Simulation summary

HSE03 gives the (100) facet of Pd₆ZnSi (palladium zinc silicide) [I4/mmm] (10.1 Å slab) (remark: doubtful) a density of states within about 0.2 eV of the Fermi level of 0.427 states/eV per atom.
PBEsol predicts that a (110) film of Ta8Rh (about 14 Å thick, with Mo for the outermost Ta) has a density of states within about 0.2 eV of the Fermi level of 1.083 states/eV per atom.
BEEF-vdW predicts that Y4Ag2ZnAl [R-3m] has a density of states within about 0.2 eV of the Fermi level of 0.983 states/eV per atom.
PBEsol gives the (100) facet of YNiP₂ (yttrium nickel phosphide) [I4̄m2] (3.8 Å slab) a density of states within about 0.2 eV of the Fermi level of 0.436 states/eV per atom.
r2SCAN predicts that a slab cut parallel to the (110) plane of Mg-Ag-In compound Mg₄AgIn₅ (≈9 Å thick, In → Ga substitution at the outermost In sites) has a density of states within about 0.2 eV of the Fermi level of 0.448 states/eV per atom.
SCAN+rVV10 predicts that Hf₂VC₃ (hafnium vanadium carbide) [I4/mmm] has a density of states within about 0.2 eV of the Fermi level of 0.351 states/eV per atom.
r2SCAN gives the (110) facet of Ti-Cr-Ag compound Ti₂CrAg [P4/mmm] (4.3 Å slab) a density of states within about 0.2 eV of the Fermi level of 0.971 states/eV per atom.
AM05 gives the (010) surface of ZrInSb2 [Amm2] (4.0 Å film) a density of states within about 0.2 eV of the Fermi level of 0.929 states/eV per atom.
HSE06 gives the (110) facet of Mg-Fe-Ga compound Mg₂FeGa₃ [Cmcm] (9.0 Å slab) a density of states within about 0.2 eV of the Fermi level of 0.271 states/eV per atom and a spin polarisation near the Fermi level of 10.68 %.
SCAN+rVV10 gives the (112̄0) facet of ScAl₂Si₂ (scandium aluminum silicide) [P3̄m1] (10.3 Å slab) a density of states within about 0.2 eV of the Fermi level of 0.346 states/eV per atom.
GAM gives the (110) facet of Ni-In-Al compound Ni₃InAl₂ [P4/mmm] (8.3 Å slab) a density of states within about 0.2 eV of the Fermi level of 0.487 states/eV per atom.
LDA gives the (101̄0) facet of Ca-Cu-In compound CaCuIn [P6̄2m] (6.4 Å slab) (remark: doubtful) a density of states within about 0.2 eV of the Fermi level of 0.513 states/eV per atom.
HSE06 gives the (110) facet of Mn-Fe-Al compound MnFe₄Al₃ [P4/mmm] (6.0 Å slab) a density of states within about 0.2 eV of the Fermi level of 0.193 states/eV per atom, a spin polarisation near the Fermi level of -5.58 % and a largest spin moment on one atom of 3.647 μB.
r2SCAN gives the (110) facet of VTaNbC₃ (vanadium tantalum niobium carbide) [I4mm] (4.4 Å slab) a density of states within about 0.2 eV of the Fermi level of 0.424 states/eV per atom.
PBEsol predicts that a slab cut parallel to the (100) plane of Pd-Au compound Pd₈Au₃ (approximately 8 Å thick, {510} in cubic notation) has a density of states within about 0.2 eV of the Fermi level of 1.557 states/eV per atom.
PBEsol predicts that the (010) facet of Eu-Ir-Sn compound EuIrSn₂ [Cmcm] (16.5 Å slab) has a density of states within about 0.2 eV of the Fermi level of 1.445 states/eV per atom, a spin polarisation near the Fermi level of 70.85 % and a largest spin moment on one atom of 6.831 μB.